DFT results

C20H10F2N2O2 (P-1, No. 2) by r²SCAN+rVV10 -> shortest C–H distance 1.08 Å, shortest C–N distance 1.16 Å, shortest C–F distance 1.34 Å, shortest C–O distance 1.36 Å, nearest-neighbour C–C distance 1.37 Å
Ru3Si (P4/mmm) by r2SCAN -> shortest Ru–Si distance 2.46 Å, nearest-neighbour Ru–Ru distance 2.71 Å
Cs2 Te2 Zn1 (Ibam, No. 72) by r²SCAN+rVV10 -> shortest Zn–Te distance 2.70 Å, shortest Cs–Zn distance 3.78 Å
Cu1 Pt3 Y2 (P6_3/mmc, No. 194) by r2SCAN -> shortest Pt–Cu distance 2.61 Å, shortest Y–Pt distance 3.01 Å
Zr6Pd16Al7 (Fm-3m) by r2SCAN -> shortest Pd–Al distance 2.51 Å, shortest Zr–Pd distance 2.87 Å
Be1 Cd1 Te2 (Pmn2_1, No. 31) by r²SCAN+rVV10 -> shortest Be–Te distance 2.43 Å, shortest Cd–Te distance 2.79 Å
PbMn2I6 (C2/m) by r²SCAN+U+rVV10 -> shortest Mn–I distance 2.92 Å, shortest Pb–I distance 3.20 Å
Bi2 Sn2 Sr5 (Cmce, No. 64) by r²SCAN+rVV10 -> nearest-neighbour Sn–Sn distance 2.82 Å, shortest Sr–Bi distance 3.38 Å
ordered Y2ZnGa0.5Al0.5 (R-3m, No. 166) by r2SCAN -> shortest Y–Zn distance 3.05 Å, shortest Y–Ga distance 3.06 Å, shortest Y–Al distance 3.11 Å
RbTiTe2 (C2/c) by r²SCAN+rVV10 -> shortest Ti–Te distance 2.67 Å, shortest Rb–Te distance 3.77 Å
Ti15NbO32 (P-4m2) by r²SCAN+U -> shortest Ti–O distance 1.93 Å, shortest Nb–O distance 1.95 Å
Cs1 H1 O10 P3 V1 (C2/c, No. 15) by r²SCAN+U -> shortest H–O distance 1.19 Å, shortest P–O distance 1.50 Å, shortest V–O distance 1.97 Å, shortest Cs–O distance 3.09 Å
cubic perovskite CaNiH3 by r2SCAN -> shortest Ni–H distance 1.75 Å, shortest Ca–H distance 2.47 Å
Au1 B2 Nb4 Sn1 (P-6m2, No. 187) by r2SCAN -> shortest Nb–B distance 2.24 Å, shortest Nb–Au distance 2.87 Å, shortest Nb–Sn distance 2.97 Å
Ba2 Pt3 Zn6 (P-62m, No. 189) by r2SCAN -> nearest-neighbour Zn–Zn distance 2.53 Å, shortest Pt–Zn distance 2.57 Å, shortest Ba–Pt distance 3.30 Å
Cl7 Ga1 Pb3 (C2/m, No. 12) by r²SCAN+rVV10 -> shortest Pb–Cl distance 2.85 Å, shortest Ga–Cl distance 2.98 Å
Au3 Ba2 Bi4 Pd1 (P-4m2, No. 115) by r²SCAN+rVV10 -> shortest Au–Bi distance 2.77 Å, shortest Pd–Bi distance 2.83 Å, shortest Ba–Pd distance 3.67 Å
Al1 Hf4 Ru5 (P4/mmm, No. 123) by r2SCAN -> shortest Ru–Al distance 2.69 Å, shortest Hf–Ru distance 2.74 Å
Co1 Ir2 Sc3 Sn3 (P-62m, No. 189) by r2SCAN -> shortest Co–Sn distance 2.62 Å, shortest Ir–Sn distance 2.79 Å, shortest Sc–Ir distance 2.84 Å
K2HgCl2F2 (Pbam) by r2SCAN -> shortest Hg–F distance 2.35 Å, shortest Hg–Cl distance 2.66 Å, shortest K–F distance 2.73 Å
Mn1 Ti4 Zr1 (C2/m, No. 12) by r2SCAN -> shortest Ti–Mn distance 2.41 Å, shortest Zr–Mn distance 2.77 Å
Ga1 Pt6 Zn8 (R-3, No. 148) by r2SCAN -> shortest Pt–Zn distance 2.51 Å, shortest Pt–Ga distance 2.55 Å
Ga4 Se7 Sn1 (Pmn2_1, No. 31) by r²SCAN+rVV10 -> shortest Ga–Se distance 2.34 Å, shortest Sn–Se distance 2.76 Å
ordered Sr0.25Ca0.75SnO3 (Pm, No. 6) by r2SCAN -> shortest Sn–O distance 2.05 Å, shortest Ca–O distance 2.33 Å, shortest Sr–O distance 2.45 Å
K3Ag2FeF9 (C2/m) by r²SCAN+U -> shortest Fe–F distance 1.93 Å, shortest Ag–F distance 2.15 Å, shortest K–F distance 2.71 Å
Ca1 Cr1 O12 P3 Ti1 (R3c, No. 161) by r²SCAN+U -> shortest P–O distance 1.51 Å, shortest Ti–O distance 1.88 Å, shortest Cr–O distance 1.93 Å, shortest Ca–O distance 2.36 Å
As1 Na3 (P6_3cm, No. 185) by r2SCAN -> shortest Na–As distance 2.91 Å
Pd2AuBi4 (R-3m) by r²SCAN+rVV10 -> shortest Pd–Au distance 2.77 Å, shortest Pd–Bi distance 2.81 Å
KMgAlCl6 (P-31c) by r²SCAN+rVV10 -> shortest Al–Cl distance 2.33 Å, shortest Mg–Cl distance 2.49 Å, shortest K–Cl distance 3.08 Å
Ge1 Na1 O5 Pa1 (C2/c, No. 15) by r2SCAN -> shortest Ge–O distance 1.75 Å, shortest Pa–O distance 2.13 Å, shortest Na–O distance 2.34 Å
Ba1 O1 (P6_3/mmc, No. 194) by r2SCAN -> shortest Ba–O distance 2.75 Å
Au1 Ca2 P1 (P2_1/m, No. 11) by r2SCAN -> shortest Au–P distance 2.94 Å, shortest Ca–P distance 2.98 Å